First-principles data

We ran BLYP on Rh4CuAl5 [P4/mmm] and found that its V/N is 14.0 A^3/atom.
We ran PET-OMat-S (machine-learned potential) on KLaHf2O6 [No. 38] and found that its V/N is 14.1 A^3/atom.
We ran PET-MAD-S 1.6 (machine-learned potential) on Sn6SiC [No. 156] and found that its arithmetic mean of the Voigt and Reuss shear moduli is 21.24 GPa, its polycrystalline Young's modulus (Hill) is 55.88 GPa, its elastic tensor component C11 is 73.59 GPa, its elastic tensor component C12 is 36.03 GPa, its elastic tensor component C13 is 33.36 GPa and its elastic tensor component C33 is 106.7 GPa.
We ran OFR2 on AgNaIn2Se4 [No. 121] and found that its V/N is 28.4 A^3/atom.
When zirconium germanate [No. 88] ((001)-plane biaxial strain: -1%) is calculated with PET-OMat-S (machine-learned potential), the E_strain is 2.960 meV atom⁻¹ and the mean in-plane stress (negative in compression) is -4.449 GPa.
We ran GGA-PBEsol on Cs3NaAu2Sb2 [Pm] and found that its mass density is 5.923 g cm⁻³, its nearest-neighbor distance averaged over all atoms is 3.120 Å, its unit-cell edge length a is 6.659 Å, its b is 6.591 Å, its c is 7.074 Å and its angle between the a and c axes of the conventional cell is 107.0 °.
We ran HSE on ordered Ba0.5Sr0.5HBr2 [No. 1] (ordered P1 structure with 67% unlike-atom pairs) and found that its calculated energy gap is 5.92 eV.
When BaIr [No. 62] is calculated with r²SCAN, the electronic density of states near the Fermi level (within about 0.2 eV) is 0.406 states/eV per atom and the energy relative to the R-3m phase is -7.65 meV atom⁻¹.